{"formula": "ScRuC2", "sg": "P4/nmm", "xc": "PBEsol+DMFT", "largest persistent d-electron local moment in the paramagnet [Bohr magnetons]": 0.142, "largest instantaneous d-electron local moment [Bohr magnetons]": 1.530, "quasiparticle mass renormalisation": 1.126}
{"formula": "Sc2NO", "sg": "#166", "case": "Lu_Sc, on 1 of 26 sublattice sites", "xc": "r²SCAN", "unit cell dimension a [Å]": 3.163, "lattice parameter c [Å]": 15.58, "⟨d⟩ from the doped site to its 6 NNs [Å]": 2.278, "volumetric strain based on volume per atom [%]": 0.666}
{"formula": "pseudowollastonite-type strontium metasilicate", "case": "Cu_Si (site 2 of 2), on 1 of 6 sublattice sites", "xc": "HSE", "substitution energy E_sub [eV]": 10.54}
{"formula": "ditungsten carbide", "case": "(11-20) film, thickness ≈ 10 Å, Mo substituted for the outermost W", "xc": "SG4", "average DOS within approximately ±0.2 eV of the Fermi level [states/eV per atom]": 0.627}